Calculated properties

compound, symmetry, case, method, remark, result
Ir₇W, "Fm3̄m, No. 225", "neutral Va_Ir (next to 10 Ir and 2 W), 32-atom supercell, Ir-rich conditions", r²SCAN, doubtful, formation energy E_f 2.4 eV
Cu₄Ni₃, "R3m, No. 160", -, rev-vdW-DF2, -, density of states within about 0.4 eV of the Fermi energy 0.944 states/eV per atom; spin polarisation in the vicinity of the Fermi level -20.78 %; maximum atom-resolved spin moment 0.425 Bohr magnetons
CaCu₆Mg₆, "C2/m, No. 12", "Fe_Cu (site 2 of 2), substituted fraction x = 1/12", HSE06, -, substitution energy 0.6 eV
TiNi7, Fm-3m, "V substituting for Ti, 1 in 4", r²SCAN, -, density of states within about 0.4 eV of the Fermi energy 0.956 states/eV per atom; spin polarisation in the vicinity of the Fermi level -62.69 %; net spin magnetization integrated over the cell 11.61 Bohr magnetons; maximum atom-resolved spin moment 0.972 Bohr magnetons
In₄MgMnS₈, "R3m, No. 160", "Cl_S (next to 3 In and 1 Mg), substituted fraction x = 1/16", r²SCAN, not the ground state, a 7.683 Å; c-axis length 18.67 Å; mean dopant-site bond length (CN = 4) 2.782 Å; per-atom volume change ΔV/V_0 1.607 %
BaMo₂O₈Tl₂, "R3̄m, No. 166", -, SG4, -, V/N 18 Å³ per atom
BeHgS₂, "I4̄2d, No. 122", "(110) facet, 7.7 Å thick film", PBEsol+D3(BJ), -, electron affinity 4.0 eV
ζ′-Au₅Sn, -, "Pb_Au (next to 9 Au and 3 Sn), substituted fraction x = 1/20", PET-MAD-S 1.6 (machine-learned potential), -, substitution energy 0.3 eV